monoclinic Mg2Cd4S2TeSe3 [C2] | PET-OMat-S (machine-learned potential) | formation energy -0.67 eV per atom
Na3NbS2Se2 [Fmm2], neutral Se-on-Nb antisite, 32-atom cell | PBE0-1/3 (remark: doubtful) | theoretical widest gap near the Fermi level 2.283 eV
tetragonal Zr2AgAl [P4/mmm], thallium-on-aluminum substitution (TlAl), 1 in every 8 substituted | r²SCAN+SOC | density of states within about 0.4 eV of the Fermi level 0.734 states/eV per atom
Sc2Au4ZnGa [R-3m], (10-10) surface, 6.6 Å film | HSE06 (remark: doubtful: it includes the strain energy of another functional's geometry) | surface energy 1.15 J/m²
RaAg2SnSe4 [I222], (100) surface, 10.5 Å film | r²SCAN+SOC (remark: doubtful: it includes the strain energy of another functional's geometry) | surface energy 0.38 J/m²
monoclinic Zr2TiS3Se3 [Cm], atomically thin sheet, 1-layer-thick film | r²SCAN+D3(BJ) | ionization potential 6.00 eV
Rh6Sn6SbS5 [P1], close pair | HSE06 (remark: doubtful: it includes the strain energy of another functional's geometry) | interaction energy of the pair (negative for attraction) -0.378 eV
LaPO4 [P6222], Sn substituting for P, 1 in 6 | r2SCAN | lattice constant a 7.261 Å | lattice constant c 6.648 Å | mean distance from the doped site to its 4 nearest neighbours 1.930 Å | change in volume per atom 3.608 %
La2Rh3Ge [R-3m], neutral La vacancy, 24-atom cell, from the pure elements | PET-OMat-S (machine-learned potential) | formation energy 1.43 eV
tetragonal ScTaAu8 [P4/m] | AM05 | density of states within about 0.4 eV of the Fermi level 0.378 states/eV per atom
rhombohedral KYIn2Cl6 [R3], neutral vacancy on the chlorine sublattice (VCl) (site 1 of 2), 30 atoms/cell | r2SCAN | net spin moment of the cell 1 μB | largest spin moment on one atom 0.146 μB
orthorhombic ordered ZrW0.5Mo0.5S4 [Pmm2], neutral vacancy on the sulfur sublattice (VS) (next to 1 W and 2 Zr), 24-atom simulation cell, with respect to the elemental phases | r²SCAN+D3(BJ) | formation energy 2.63 eV